Simulation summary

r²SCAN predicts that F on O's site next to a vacancy of O in monoclinic HfO2 (P21/c) (on the O site with 4 Hf neighbours at a mean 2.20 Å and the O site with 3 Hf neighbours at a mean 2.08 Å, net spin 1 μB at charge +2 and 0 μB at charge +1, in a metastable form at charge +2) (remark: the pair isn't bound at some charges; this method missed its lab check) has a (2+/+) defect level above the top of the valence band of 2.68 eV and a (2+/+) defect level below the bottom of the conduction band of 1.90 eV.

r2SCAN+rVV10 predicts that Mo on Si's site in free-standing monolayer MoSi2N4 (remark: such values missed their lab check) has a (+/0) defect level above the top of the valence band of -0.05 eV, a (+/0) defect level below the bottom of the conduction band of 1.96 eV, a (+1/0) charge transition level relative to the vacuum level of -5.53 eV, a (0/-) defect level above the top of the valence band of 1.98 eV, a (0/-) defect level below the bottom of the conduction band of -0.08 eV and a (0/-1) charge transition level relative to the vacuum level of -3.49 eV.

r2SCAN with HSE06 band edges gives B on O's site in monoclinic ZrO2 (P21/c) (on the 4e site with 3 Zr + 1 O neighbours at a mean 2.21 Å) (remark: a charge may not be stable; the host's gap may be too narrow) a (+/0) defect level above the top of the valence band of 4.31 eV, a (+/0) defect level below the bottom of the conduction band of 0.90 eV, a (0/-) defect level above the top of the valence band of 4.35 eV and a (0/-) defect level below the bottom of the conduction band of 0.86 eV.

HSE06 gives Fe_Hf defect in a free-standing 1T-HfS2 monolayer (remark: such values missed their lab check) a (-/2-) defect level above the top of the valence band of 1.87 eV, a (-/2-) defect level below the bottom of the conduction band of 0.32 eV and a (-1/-2) charge transition level relative to the vacuum level of -5.19 eV.

r²SCAN gives the B–Li complex (B(Al)–Li(Al)) in AlN (lowest-energy configuration for each charge state) (remark: not checked against measurements) a (-/2-) defect level above the top of the valence band of 1.55 eV, a pressure coefficient of ε(-1/-2) − E_V of 0 meV/GPa and a rate of change with pressure of E_C − E_T for the (-1/-2) level of 42 meV/GPa.

rev-vdW-DF2 predicts that H atom adsorbed on the surface of a freestanding 1T-SnS2 monolayer (remark: such values missed their lab check) has a (+/0) defect level above the top of the valence band of 1.08 eV, a (+/0) defect level below the bottom of the conduction band of 0.40 eV, a (+1/0) charge transition level relative to the vacuum level of -5.86 eV, a (0/-) defect level above the top of the valence band of 1.60 eV, a (0/-) defect level below the bottom of the conduction band of -0.12 eV and a (0/-1) charge transition level relative to the vacuum level of -5.34 eV.

HSE06 gives the Ga–C complex (Ga(Si)–C(i)) in Si (net magnetization 1 μB (q = 0), 0 μB (q = -1), metastable geometry for q = 0) a (0/-) defect level above the top of the valence band of 0.67 eV and a (0/-) defect level below the bottom of the conduction band of 0.47 eV.

r2SCAN with HSE06 band edges predicts that a substitutional Ba impurity at the Ga site (Ba(Ga)) in GaAs (remark: not converged with the cell's size; spin-orbit coupling matters here, and is left out; this method missed its lab check) has a (+/0) defect level above the top of the valence band of 0.24 eV and a (+/0) defect level below the bottom of the conduction band of 1.12 eV.

r2SCAN+rVV10 with HSE06 band edges gives a substitutional Hf impurity at the Ge site (Hf(Ge)) in Ge4Se3S (P-1) (ordered alloy, Wyckoff 2i, site coordination 1 S + 2 Se, d_avg = 2.53 Å) (remark: a lower state may be missing; spin-orbit coupling matters here, and is left out; less sure for a partly filled d or f shell) a (2+/+) defect level above the top of the valence band of 0.72 eV and a (2+/+) defect level below the bottom of the conduction band of 0.73 eV.

G₀W₀@r2SCAN + r2SCAN+rVV10 relaxation energies gives Pd in an interstitial position (Pd(i)) in h-BN (P6_3/mmc) (remark: a lower state may be missing; less sure for a partly filled d or f shell; the host's gap may be too narrow; not converged with the cell's size; not checked against measurements) a (+/0) defect level above the top of the valence band of 1.83 eV and a (0/2-) defect level above the top of the valence band of 5.51 eV.

HSE06 gives a substitutional In impurity at the Nb site (In(Nb)) in ferroelectric LiNbO3 (remark: a charge may not be stable; the host's gap is unsure) a (3+/2+) defect level above the top of the valence band of 1.14 eV, a (3+/2+) defect level below the bottom of the conduction band of 4.09 eV, a (2+/+) defect level above the top of the valence band of 1.30 eV and a (2+/+) defect level below the bottom of the conduction band of 3.93 eV.

HISS predicts that an O vacancy (V(O)) in α-Al2O3 (net magnetization 0 μB (q = 0), 1 μB (q = -1)) (remark: one charge is never the lowest (negative U); this method missed its lab check) has a (0/-) defect level above the top of the valence band of 8.68 eV and a (0/-) defect level below the bottom of the conduction band of 0.76 eV.

r2SCAN+rVV10 + SOC gives an adatom of Au on free-standing monolayer WS2 (2H) under 2% biaxial compression (remark: such values missed their lab check) a (+/0) defect level above the top of the valence band of -0.07 eV, a (+/0) defect level below the bottom of the conduction band of 1.83 eV, a (+1/0) charge transition level relative to the vacuum level of -5.73 eV, a (0/-) defect level above the top of the valence band of 1.66 eV, a (0/-) defect level below the bottom of the conduction band of 0.10 eV and a (0/-1) charge transition level relative to the vacuum level of -3.99 eV.

r2SCAN+rVV10 with HSE06 band edges predicts that a substitutional Pt impurity at the Cd site (Pt(Cd)) in CdTe (remark: spin-orbit coupling matters here, and is left out; less sure for a partly filled d or f shell) has a (+/0) defect level above the top of the valence band of 0.32 eV, a (+/0) defect level below the bottom of the conduction band of 1.26 eV, a (0/-) defect level above the top of the valence band of 1.06 eV and a (0/-) defect level below the bottom of the conduction band of 0.52 eV.

G₀W₀@r2SCAN + r2SCAN+rVV10 relaxation energies gives C in an interstitial position (C(i)) in GeAsSe (Pnna) (remark: a lower state may be missing; not converged with the cell's size; not checked against measurements) a (+/0) defect level above the top of the valence band of 0.98 eV.

dielectric-dependent range-separated hybrid r2SCAN predicts that a free-standing 2H-MoS2 monolayer containing P_S next to V_S in the opposite S sublayer (remark: such values missed their lab check) has a (+/0) defect level above the top of the valence band of 0.46 eV, a (+/0) defect level below the bottom of the conduction band of 2.29 eV, a (+1/0) charge transition level relative to the vacuum level of -6.20 eV, a (0/-) defect level above the top of the valence band of 1.42 eV, a (0/-) defect level below the bottom of the conduction band of 1.33 eV and a (0/-1) charge transition level relative to the vacuum level of -5.24 eV.

DD-RSH-CAM gives interstitial Ru in cubic SrTiO3 (Pm-3m) (remark: a lower state may be missing; less sure for a partly filled d or f shell; this method missed its lab check) a (4+/3+) defect level above the top of the valence band of 1.04 eV, a (4+/3+) defect level below the bottom of the conduction band of 3.23 eV, a (+/0) defect level above the top of the valence band of 3.34 eV and a (+/0) defect level below the bottom of the conduction band of 0.92 eV.

r2SCAN+rVV10 + SOC gives H substituting for Te in free-standing monolayer 2H-MoTe2 (remark: such values missed their lab check) a (+/0) defect level above the top of the valence band of 0.10 eV, a (+/0) defect level below the bottom of the conduction band of 0.93 eV, a (+1/0) charge transition level relative to the vacuum level of -4.84 eV, a (0/-) defect level above the top of the valence band of 0.80 eV, a (0/-) defect level below the bottom of the conduction band of 0.24 eV and a (0/-1) charge transition level relative to the vacuum level of -4.15 eV.

DD-r2SCAN predicts that a native Si interstitial (Si(i)) in beta-Si3N4 (lowest-energy configuration for each charge state) (remark: not checked against measurements) has a (2+/+) defect level above the top of the valence band of 2.70 eV, a pressure coefficient of ε(+2/+1) − E_V of 0 meV/GPa and a rate of change with pressure of E_C − E_T for the (+2/+1) level of 14 meV/GPa.

DD-RSH-CAM gives N in an interstitial position (N(i)) in cubic AlP (remark: a lower state may be missing; this method missed its lab check) a (0/-) defect level above the top of the valence band of 1.75 eV and a (0/-) defect level below the bottom of the conduction band of 0.74 eV.

DD-RSH-CAM gives Zr on Si's site in Si2ON2 (Cmc21) (remark: less sure for a partly filled d or f shell; the carriers may be the host's own; a charge may not be stable; the host's gap may be too wide) a (2-/3-) defect level above the top of the valence band of 7.65 eV and a (2-/3-) defect level below the bottom of the conduction band of 0.46 eV.

DD-r2SCAN predicts that the N–Ti complex (N(O)–Ti(Ga)) in monoclinic Ga2O3 (lowest-energy configuration for each charge state) (remark: the pair may not be bound; not checked against measurements) has a (+/0) defect level above the top of the valence band of 2.56 eV, a pressure coefficient of ε(+1/0) − E_V of -6 meV/GPa and a rate of change with pressure of E_C − E_T for the (+1/0) level of 51 meV/GPa.

r2SCAN+rVV10 on r2SCAN geometries predicts that a single Ca interstitial in amorphous sp² BN (mean over the most stable site of each cell) (remark: not checked against measurements; the glass is a bond-switching model; the guest binds to a flaw of the glass in some cells; a charge between them is left out, as it didn't stay on the guest) has a (2+/0) defect level above the top of the valence band of 0.87 eV.

r2SCAN+rVV10 on r2SCAN geometries gives an extra Ru atom in organosilicate glass (SiCOH) with one methyl group to each Si (mean over cells' lowest sites) (remark: not checked against measurements; the glass is a bond-switching model) a (2+/+) defect level above the top of the valence band of 0.83 eV, a (+/0) defect level above the top of the valence band of 2.16 eV and a (0/-) defect level above the top of the valence band of 4.62 eV.